Calculated properties

According to HSE06 hybrid DFT, As on In's site near the interface of HfO2 on In-terminated InAs(001) (6.7 Å into the InAs from interface 2, the lower cation-terminated (001) face of InAs against HfO2, at a site bonded to 4 As) (remark: one site in one model; one charge is only metastable; this method missed its lab check) has a (+2/+1) charge transition level above the VBM of InAs of 0.31 eV, a CTL (+2/+1) depth below the InAs CBM of -0.07 eV, an ε(+2/+1) − E$_{VBM}$, a-HfO$_{2}$ of 2.39 eV, a CTL (+2/+1) depth below the a-HfO$_{2}$ CBM of 3.16 eV, a (+1/0) charge transition level above the VBM of InAs of 0.57 eV and a CTL (+1/0) depth below the InAs CBM of -0.33 eV.
At the G0W0@ωB97X-D3(BJ)//ωB97X-D3(BJ) level, gaseous In(SH)2 (name: bis(sulfanyl)indium) (remark: not checked against measurements) shows an electron binding energy of occupied level 1, numbered downward from the highest with degenerate levels taken together of 8.2 eV, an electron binding energy of occupied level 2, numbered downward from the highest with degenerate levels taken together of 9.6 eV, an electron binding energy of occupied level 3, numbered downward from the highest with degenerate levels taken together of 10.1 eV, an electron binding energy of occupied level 4, numbered downward from the highest with degenerate levels taken together of 10.2 eV, an electron binding energy of occupied level 5, numbered downward from the highest with degenerate levels taken together of 10.9 eV and an electron binding energy of occupied level 6, numbered downward from the highest with degenerate levels taken together of 12.2 eV.
According to r²SCAN+rVV10, initially bare GaN(10$\bar{1}$0), after replacing 6.1 N per nm² by 3 F each (0.99 nm² cell) (remark: a rebuilt layer, which a real surface needn't reach) has an initial mean Bader charge on lifted surface Ga with 3 bonds to added F of 1.55 e and a post-modification mean Bader charge, lifted surface Ga bonded to 3 added F of 2.05 e.
At the GGA-PBEsol level, a single W adatom on two layers of pseudomorphic Ru on Cu(111) (remark: the adatom is partly embedded, or the surface buckles under it; probably depends on the cell's size; the added element's arrangement is assumed) shows a nearest-neighbour distance to Ru at the preferred adsorption site of 2.42 Å, a perpendicular height over the clean surface's highest atom, in the most favorable site of 1.81 Å, a net atomic charge from Bader analysis at the most stable site of 0.52 e and a magnitude of the adatom's Hirshfeld magnetic moment (spin only) at the lowest-energy site of 0.00 μ_B.
At the PW6B95-D3(BJ)//ωB97X-D3(BJ) level, the gas-phase insertion SiH(CH3)3 + GeH2 → CH3GeH2SiH(CH3)CH3 shows an enthalpy of reaction at 298 K of -150.4 kJ mol⁻¹.
According to transition-state theory on r²SCAN+rVV10, the reaction Ge-S + H2 → Ge-H + H-S of one molecule with one Ge-S bond in GeS$_{2}$ in non-crystalline form (at one 2.26 Å bond picked as typical, with the attacked Ge bonded to 4 S, and the leaving S to 2 Ge at an angle of 83° to the bond) (remark: not checked against measurements; a learned potential made the glass; no tunnelling or back reaction) has a log10 of the frequency factor in s⁻¹ at 900 °C, zero-point term included of 10.3.
According to r²SCAN+rVV10 on rev-vdW-DF2 geometries, an ordered monolayer of the thiol C11H24OS (R-SH → RS* + ½ H2, R = 11-hydroxyundecyl) on pristine RuAl(110) (remark: this kind of calculation missed its lab check; r2SCAN+rVV10's magnetism here may be an artefact) has a SAM packing density with the lowest energy per adsorbate (3.19 vs 3.99 vs 5.32) of 3.99 molecules/nm².
According to rev-vdW-DF2, the reaction Mo(CO)6* → Mo(CO)5* + CO* on Mo(321) precovered with 10.8 O per nm² (1.67 nm² cell) (remark: this method missed its lab check on clean surfaces' barriers; the layer rearranges into a higher form than its reference, and a lower one may exist; the clean surface was searched harder than the layer; it binds differently on the clean surface) has a TS energy shift, covered minus clean surface, gas-referenced of 5.04 eV.
According to r2SCAN meta-GGA, an In atom (bonded to 6 O; 2.46 Å from the defect) (the higher in coupling of 2 such) at interstitial H (charge +1; as a hydroxyl; nearest metals In at 2.5 Å, In at 2.5 Å, In at 2.7 Å, Ga at 2.7 Å and Ga at 2.7 Å) in a-In-Ga-O (cation ratio In:Ga = 1:2) (remark: such values missed their lab check, which had only other elements; a learned potential made the glass) has a C_Q(¹¹⁵In) of -90 MHz and a η$_{Q}$ of 0.17.
At the HSE06-D3(BJ)//r²SCAN+rVV10 level, the reaction Cd* + 2 F* + 2 C2H6(g) → Cd vacancy + Cd(C2H5)2(g) + 2 HF(g) at a top Cd atom (originally bonded to 7 F) on CdF$_{2}$(111) slab (1.50 nm² cell) (remark: r2SCAN+rVV10 missed its lab check on which materials etch) shows an overall reaction energy per atom removed of 5.69 eV.
At the r²SCAN on r²SCAN+rVV10 geometries level, the adsorbed product of the step N-H* + SbCl3 → N-SbCl2* + HCl on (0001) surface of β-Si$_{3}$N$_{4}$ with NH$_{2}$ and NH coverages of 6.0 and 6.0 nm⁻² (coverage 0.67 per nm²) (remark: the product may have lower forms) shows an adsorption-induced vacuum level shift ΔE$_{vac}$ (relative to the surface without adsorbate) of 0.70 eV.
At the r2SCAN meta-GGA level, a near-interface Si vacancy in HfSiO$_{4}$/Si(001) (1.8 Å into the Si from interface 1, the upper (001) face of Si against HfSiO4, at a site bonded to 4 Si) (remark: one site in one model; shallow levels aren't counted; a nearby site is lower; a lower state of another sort isn't counted; the defect moves or rebonds away from this site; includes a wider rearrangement of the stack; its rebonding leaves an atom further out short of a bond) shows a stable charge state at the Si VBM of 1 e and an equilibrium defect charge for the Fermi level at E$_{C}$ of Si of -2 e.
According to HSE06 ΔSCF on r²SCAN+rVV10 geometries, an I atom (bonded to Hf) of intact adsorbed HfI4 on adsorbate-free Ge(100) with buckled Ge-Ge dimers in a p(2×2) arrangement (coverage 0.78 per nm²) (remark: its lab check passed, but had no case like this; less sure, as electrons probably drifted into a level that the hole pulls down; a charge-transfer final state, so the main line may lie higher) has an I 3d5/2 BE (vs. E$_{vac}$ of the adsorbate-free surface, one-point calibration to experiment) of 624.55 eV.
According to PBE0-D3(BJ)/SMD//B3LYP-D4, the process HF + Si(OH)$_{3}$(SiH$_{2}$SiH$_{3}$) → SiF(OH)$_{3}$ + Si$_{2}$H$_{6}$ in the aqueous phase (undissociated molecules at 1 mol/L in pure water, no explicit solvent) (remark: checked against only a few measurements; the continuum hydrates HF too weakly) has a reaction free energy at 25 °C of -139.9 kJ mol⁻¹.
At the HSE06 on r²SCAN geometries level, an O atom (bonded to 3 Ga; 3.97 Å from the defect) at an O vacancy (charge +2; the missing O was bonded to 1 In and 2 Zn; nearest metals Zn at 2.0 Å, In at 2.2 Å, Zn at 2.4 Å, Ga at 2.7 Å and Ga at 2.7 Å) in am-InGaZnO$_{4}$ (remark: such values missed their lab check; a learned potential made the glass) shows an electric quadrupole coupling constant C_Q of the O-17 nucleus of 5.23 MHz.
At the r2SCAN meta-GGA level, substitutional Ge–V_Al pair diffusion along the Σ3 (112)[1$\bar{1}$0] symmetric tilt grain boundary in CsCl-type IrAl (remark: not checked against measurements) shows an activation energy for migration along [1$\bar{1}$0] of 2.49 eV, an activation energy for migration along [11$\bar{1}$] of 3.08 eV, a lowest activation energy for migration along the boundary minus that in the bulk of -0.13 eV and a migration barrier in the easiest direction minus the bulk's, plus the segregation energy of -0.45 eV.
At the r²SCAN molecular dynamics level, the recoil ejection of Si(OH) from the surface of α-quartz SiO2(10-10) with 7.6 vicinal silanols per nm² (kick along the outward normal to the group Si(OH) as a whole, which has 3 Si-O bonds to the surface and whose Si lies 1.35 Å below the highest atom, 1.31 nm² cell at 0 K, one trajectory after a recoil of 26.13 eV, the departing fragment being the kicked atoms with any ligands that hung on them, less any that have broken away) shows a restoring force on the departing fragment at 60.38 fs of 3.00 eV/Å, a restoring force on the departing fragment at 92.8 fs of -1.00 eV/Å, a restoring force on the departing fragment at 125.58 fs of -0.68 eV/Å and a restoring force on the departing fragment at 152.47 fs of 2.51 eV/Å.
According to ωB97M-V//ωB97X-D3(BJ), gaseous Ga(OH)(Me-amd)2 (name: bis(N,N'-dimethylacetamidinato)(hydroxo)gallium) (remark: not checked against measurements) has a vertical IE of 7.47 eV and an adiabatic IP of 7.01 eV.
At the DD-RSH-CAM level, interstitial As in h-BN (space group P63/mmc) (remark: a lower state may be missing; a further charge may be stable; this method missed its lab check) shows a lower limit of the stable charge states of -3 e.
According to r²SCAN+rVV10, Al-V co-doped Pbcn HfO$_{2}$ (3.12 cat.% Al, 3.12 cat.% V) (stress-free, one quasi-random Hf30AlVO64 cell) (remark: not checked against measurements) has a calculated VBM–CBM gap (counting any defect levels) of 2.35 eV.
At the r2SCAN meta-GGA level, a free-standing (001) nanofilm (thickness 2.34 nm) of tantalum arsenide (TaAs) (space group I4$_{1}$md) (16 atomic layers, unlike faces with the top one Ta-terminated, 300 K, current along the more conductive in-plane <100> axis) (remark: not checked against measurements; a lower magnetic state may have been missed; the relaxation wasn't fully converged; magnetic here, unlike the bulk, perhaps spuriously) shows a ballistic conductance per unit width at E − E$_{F}$ = -0.2 eV of 8.87 G₀/nm, a ballistic conductance per unit width at E − E$_{F}$ = -0.1 eV of 7.47 G₀/nm, a ballistic conductance per unit width at E − E$_{F}$ = +0.1 eV of 5.27 G₀/nm and a ballistic conductance per unit width at E − E$_{F}$ = +0.2 eV of 4.92 G₀/nm.
At the harmonic transition-state theory on optB88-vdW//rev-vdW-DF2 level, the reaction Ru(CO)4* → Ru(CO)3* + CO* on Ru/Si-terminated CsCl-type RuSi(110) precovered with 3.1 N(CH3)2 per nm² (0.97 nm² cell) (remark: the same calculation in rev-vdW-DF2 missed its lab check on clean surfaces' barriers; the surface itself rearranges; may be too fast, as any rise to the separated fragments isn't counted) shows a log10(k$_{1}$/s⁻¹), forward step, T = 200 °C of 3.1, a log10(k$_{1}$/s⁻¹), forward step, T = 300 °C of 4.7, a log10(k$_{1}$/s⁻¹), forward step, T = 400 °C of 5.8 and a log10 of the reactive sticking coefficient at 300 °C, neglecting site blocking by the layer of 0.0.
According to r2SCAN meta-GGA, an O atom (bonded to 2 In and 2 Zn; 2.44 Å from the defect) at an O vacancy holding one H (charge +1; as H on metal; the missing O was bonded to 2 In and 2 Zn; nearest metals Zn at 1.9 Å, In at 2.0 Å, Zn at 2.3 Å, In at 2.4 Å and Zn at 3.3 Å) in a-In-Zn-O (cation ratio In:Zn = 1:2) (remark: not checked against measurements; a learned potential made the glass; without the cell's charged background, about 0.2 eV higher per unit of positive charge; with the core hole its sign may differ) has an initial-state contribution to the O 1s binding energy shift from the average over O atoms in the defect-free film of 0.06 eV and an initial-state O 1s core-level binding energy shift relative to the same atom in the defect-free structure of 0.17 eV.
According to rev-vdW-DF2, SiH$_{4}$* + Br* ⟶ SiH$_{3}$* + HBr* over the Si-terminated tetragonal-phase WSi$_{2}$(112) slab precovered with 6.4 Br atoms per nm² (1.24 nm² cell) (remark: the layer has a lower arrangement that the search missed; the barrier may be too high, as the path starts above the reactants' lowest state; the surface itself rearranges; the layer rearranges into a higher form than its reference, and a lower one may exist) has a silicon-hydrogen distance in the activated complex (bond being broken) of 1.82 Å, a H-Br separation at the saddle point for the nascent bond of 1.87 Å, an imaginary frequency of the transition state (magnitude, rigid slab) of 686 1/cm, a q$_{Bader}$(ads) at the TS of -0.27 e and a ZPVE correction to the forward barrier height of -0.10 eV.